DFT results

Nd2NCl (P6_3/mmc)
functional: r2SCAN
remark: 4f moments left out
net magnetic moment: 0.00 μB/atom

Bi2FeO6 (P-1), temperature: 300
functional: r2SCAN
remark: without scattering by spins
lattice thermal conductivity in its best direction at 300 K by the Boltzmann equation in r2SCAN: 2.02 W/(m K)
mean lattice thermal conductivity with one isotope of each element at 300 K by the Boltzmann equation in r2SCAN: 1.75 W/(m K)
lattice thermal conductivity along a at 300 K by the Boltzmann equation in r2SCAN: 1.77 W/(m K)
lattice thermal conductivity along b at 300 K by the Boltzmann equation in r2SCAN: 1.81 W/(m K)
lattice thermal conductivity along c at 300 K by the Boltzmann equation in r2SCAN: 1.81 W/(m K)

Cu2CdSiSe2S2 (C2), temperature: 600, carriers: holes, doping: 19
functional: AMSET, without screening, in r2SCAN with spin-orbit coupling
mobility of holes at 600 K by AMSET: 7 cm²/(V s)
Seebeck coefficient with 10¹⁹ holes per cm³ at 600 K by AMSET: 542 μV/K
peak power factor with holes at 600 K by AMSET: 19.9 μW/(cm K²)

NOCl (P21/m)
functional: optB86b-vdW
volume: 17.5 Å³/atom

GeS2 (Fd-3m), (100) surface
functional: r2SCAN
ionization energy: 6.28 eV

BaAu2SiSe4 (C222_1)
functional: r2SCAN
electronic permittivity: 7.03

AgMgGaSe3 (Cm), vacant Se site (Va(Se))
functional: the study of a defect (r2SCAN, against HSE06's band edges)
defect's formation energy in mid-gap, under the growth that favours it: 1.38 eV

Fe5Al4Si (R-3m)
functional: revTPSS
largest atomic moment: 0.54 μB
magnetisation: 0.24 T
size of the spin polarisation at Fermi level: 67 %
lead of parallel spins over the best other order: 14 meV per magnetic atom

4H-BaMnO3 (P63/mmc)
functional: Boltzmann equation in r2SCAN+U
remark: without scattering by spins
ratio of the best direction's lattice thermal conductivity to the worst's at 300 K by the Boltzmann equation in r2SCAN+U: 1.10
lattice thermal conductivity in its worst direction at 300 K by the Boltzmann equation in r2SCAN+U: 6.38 W/(m K)
mean lattice thermal conductivity at 300 K by the Boltzmann equation in r2SCAN+U: 6.59 W/(m K)

CuZn2AlTe4 (I-42m)
functional: Boltzmann equation in r2SCAN+rVV10
share of the lattice thermal conductivity that is tunnelling between modes at 300 K by the Boltzmann equation in r2SCAN: 0.84 %
ratio of the best direction's lattice thermal conductivity to the worst's at 300 K by the Boltzmann equation in r2SCAN: 1.03
lattice thermal conductivity in its worst direction at 300 K by the Boltzmann equation in r2SCAN: 12.28 W/(m K)
mean width of the phonons, as a share of their frequency, at 300 K by the Boltzmann equation in r2SCAN: 1.00 %
mean lattice thermal conductivity at 300 K by the Boltzmann equation in r2SCAN: 12.52 W/(m K)

Bi2VO5 (Ama2)
functional: r2SCAN+U
theoretical band gap: 0.79 eV

AgMgGaTe3 (Cm)
functional: r2SCAN
theoretical least direct gap: 0.61 eV